{"formula": "magnesium titanium nitride MgTiN2", "sg": "Fd-3m", "xc": "r2SCAN meta-GGA", "bulk modulus [GPa]": 219}